Calculated properties

compound & space group & functional & remark & ΔE$_f$ [eV/atom] \\
\hline
orthorhombic Sn$_3$TeO$_4$Br$_2$ & No. 38 & rVV10 & doubtful: it includes the strain energy of another functional's geometry & -1.29 \\
cubic RhInBi & No. 216 & SG4 & doubtful: it includes the strain energy of another functional's geometry & -0.21 \\
monoclinic Hf$_4$NbMoC$_4$N$_2$ & No. 5 & mBEEF & doubtful: it includes the strain energy of another functional's geometry & -0.87 \\
rhombohedral Cd$_4$HgS$_2$Se$_3$ & No. 160 & GGA-PBEsol & - & -0.50 \\
Sr4Ir4Ga2SiGe & I4mm & WC & doubtful: it includes the strain energy of another functional's geometry & -0.60 \\
orthorhombic SrMg$_2$CrN$_4$ & No. 31 & HSE & - & -0.63 \\
monoclinic TaW$_2$S$_3$Se$_3$ & No. 8 & r²SCAN & doubtful: it includes the strain energy of another functional's geometry & -0.85 \\
Ti3Nb2Al2C3 & R3m & AM05 & doubtful: it includes the strain energy of another functional's geometry & -0.75 \\
triclinic HfZrTa$_4$Al$_2$C$_8$ & No. 1 & r²SCAN & - & -0.59 \\
tetragonal RuIrCu & No. 129 & r2SCAN+D3(BJ)-ATM & - & 0.05 \\
monoclinic Hf$_3$TiS$_4$Se$_4$ & No. 8 & r2SCAN+rVV10 & - & -1.63 \\
Cs3KAg2Sb2 & Pm & r2SCAN+SOC & - & -0.50 \\
orthorhombic Ir$_2$NiCu$_2$Al$_5$ & No. 38 & GGA-PBEsol & - & -0.59 \\
cubic Tl$_2$MnBr$_6$ & No. 225 & PET-OMat-S (machine-learned potential) & - & -0.89 \\
Sc6IrSb2 & P-62m & r2SCAN+SOC & doubtful: it includes the strain energy of another functional's geometry & -0.90 \\
monoclinic Rb$_2$SrSn$_2$Se$_4$ & No. 12 & TM & doubtful: it includes the strain energy of another functional's geometry & -1.12 \\